Calculated properties

compound & space group & case & functional & result \\
\hline
antiperovskite AlLa$_3$N & Pm$\bar{3}$m & lattice parameters set to La$_3$InN values & r2SCAN & mean nearest-neighbor separation 2.781 Å; mean bond length between the Al site and its 12 nearest neighbours 3.632 Å \\
B2NP & P3m1 & +2.4% uniaxial strain along [1-100], other dimensions held & PBEsol & mean nearest-neighbor separation 1.693 Å; shortest P–neighbor distance in the first coordination shell 1.854 Å; distance from phosphorus to the furthest atom in its first coordination sphere 1.975 Å \\
Al$_5$Pt & P4/mmm & lattice parameters set to NiAl$_5$ values & r2SCAN & mean nearest-neighbor separation 2.696 Å; mean bond length between the Pt site and its 12 nearest neighbours 2.686 Å \\
CdZn3O4 & P-43m & on the lattice of MgZn3O4 & PBEsol & mean nearest-neighbor separation 1.952 Å; mean bond length between the Cd site and its 4 nearest neighbours 2.116 Å \\
diamond cubic elemental tin & - & [111] axis strained by +2%, remaining dimensions unchanged & PBEsol & mean nearest-neighbor separation 2.848 Å; shortest Sn–neighbor distance in the first coordination shell 2.848 Å; distance from tin to the furthest atom in its first coordination sphere 2.861 Å \\
rock salt zirconium monocarbide & Fm$\bar{3}$m & [110] axis strained by +3%, remaining dimensions unchanged & PBEsol & mean nearest-neighbor separation 2.334 Å; shortest Zr–neighbor distance in the first coordination shell 2.334 Å; distance from zirconium to the furthest atom in its first coordination sphere 2.370 Å \\
AlN$_2$Sc & R$\bar{3}$m & shear strain of +1.12% between the [0001] and [11$\bar{2}$0] directions & PBEsol & mean nearest-neighbor separation 2.100 Å; shortest Sc–neighbor distance in the first coordination shell 2.181 Å; distance from scandium to the furthest atom in its first coordination sphere 2.197 Å \\
InLaN$_3$Sc & I4mm & lattice parameters set to YScInN$_3$ values & PBEsol & mean nearest-neighbor separation 2.147 Å; mean bond length between the La site and its 6 nearest neighbours 2.389 Å \\